First-principles data

YBi3O2S4 (#8) by r²SCAN+D3(BJ) (remark: doubtful: it includes the strain energy of another functional's geometry) -> enthalpy of formation -1.31 eV per atom
BaO (#216) by PBEsol -> enthalpy of formation -2.57 eV per atom [observed: BaO (NaCl type, Fm-3m): formation enthalpy -553.5 kJ/mol, or -2.868 eV/atom (298 K)]
ScPdCu3Ni (#160) by PET-OMat-S (machine-learned potential) -> Voigt–Reuss–Hill shear modulus 56.93 GPa, VRH-averaged elastic modulus E 150.6 GPa, Γ-point frequency of the computational cell's topmost phonon branch 343.6 1/cm, formation energy referenced to the F-43m phases of ScPdNi4 and ScPdCu4 -18.14 meV per atom, Hill-averaged Poisson ratio 0.322, polycrystalline longitudinal sound velocity 5.146 km s⁻¹
NiWF6 (R-3) by r2SCAN -> mean atomic volume 12.7 Å³ per atom
Y6NiPdAg4 (#12) by PBEsol -> DOS within ~0.4 eV of E_F 0.724 states/eV per atom, Voigt–Reuss–Hill shear modulus 31.88 GPa, VRH-averaged elastic modulus E 84.71 GPa, Γ-point frequency of the computational cell's topmost phonon branch 173.5 1/cm, formation energy referenced to the P-3m1 phases of Y3PdAg2 and Y3NiAg2 -1.003 meV per atom, Hill-averaged Poisson ratio 0.329
GaAl6Sb7 (#119) by HSE06 -> theoretical band gap E_g 1.55 eV
Mg2BeHgZn2Te6 (#5), +4.5% shear, axes [100] and [010] by r2SCAN -> E_strained − E_unstrained 4.779 meV per atom, shear stress τ 1.128 GPa
SrPbSSe (#123) by WC -> enthalpy of formation -1.34 eV per atom
SiGe4C (#156), under 4.5 GPa by LDA (remark: without LO-TO splitting) -> highest optical phonon frequency at Γ 673 1/cm
CaAu4ZnIn (#119) by HSE06 -> bulk modulus 93 GPa
As2STeSe (#10) by rVV10 -> enthalpy of formation -0.12 eV per atom
Cu2CdPbS2Se2 (#5), +3.6% shear, axes [010] and [100] by PBEsol -> DOS within ~0.2 eV of E_F 0.267 states/eV per atom, E_strained − E_unstrained 2.480 meV per atom, shear stress τ 0.959 GPa
Zr3TiN4O2 (#8) by HSE06 -> enthalpy of formation -2.16 eV per atom
CaMg2Se3 (Immm) by vdW-DF2 -> mean atomic volume 24.3 Å³ per atom
Pb3S2Se (#139) by HSE12 -> theoretical band gap E_g 0.97 eV
CaNbNO2 (#99) by LDA -> enthalpy of formation -2.59 eV per atom
MnRhPtGa (#216) by r²SCAN-L -> mean atomic volume 14.4 Å³ per atom
Nb3V3Ir2 (#155) by r²SCAN+SOC -> DOS within ~0.4 eV of E_F 0.762 states/eV per atom, formation energy referenced to the Pm-3n phases of Nb3Ir and V3Ir 48.27 meV per atom
Al2Te2ClI (#1) by vdW-DF3-opt1 -> mean atomic volume 33.5 Å³ per atom
La2CCl2 (#164) by LDA+U -> conduction-band effective mass 0.51 m0
Zr2VRh (#123) by HSE06 -> C44 65.31 GPa
Ti2CuGe (#123), +0.5% (001) biaxial strain by r2SCAN -> lattice constant a 3.959 Å, c lattice constant 3.762 Å, density 6.532 g/cm3, mean NN distance 2.731 Å, shortest Ti–neighbor distance in the first coordination shell 2.731 Å, maximum distance from Ti to its first-shell neighbors 2.799 Å
Y3NbRu4 (#123) by HSE06 -> enthalpy of formation -0.48 eV per atom
BaNbNO2 (#99) by r2SCAN -> mean atomic volume 14.6 Å³ per atom
Sc2GaN3 (#71), +1.2% (001) biaxial strain by r2SCAN -> maximum distance from Ga to its first-shell neighbors 2.273 Å, ε_zz (z normal to the (001) plane) -0.557 %
Nb2Si (#140), with the lattice vectors of Zr2Si by r2SCAN -> theoretical band gap E_g 0.00 eV
ScPtZn (#189) by r2SCAN -> DOS within ~0.2 eV of E_F 0.703 states/eV per atom
Ti4TaNbMo6 (#8) by HSE06 -> mean atomic volume 16.0 Å³ per atom
Ti2NbGeSi5 (#5) by PBEsol -> lowest Γ-point phonon frequency excluding acoustic modes (imaginary reported as negative) 123.4 1/cm, total EPC strength λ 0.235, mean free path of electrons at 300 K 14.22 nm
Hg4SSe2Te (#121) by Stillinger-Weber (force field) -> Voigt–Reuss–Hill shear modulus 18.57 GPa, VRH-averaged elastic modulus E 49.85 GPa, C11 71.20 GPa, C12 43.27 GPa, C13 43.42 GPa, C33 70.97 GPa
Cs2K2OBr2 (#139) by MS-B86bl -> conduction-band effective mass 0.43 m0
ReWSe3Te (#156) by r²SCAN+D3(BJ)-ATM -> mean atomic volume 21.6 Å³ per atom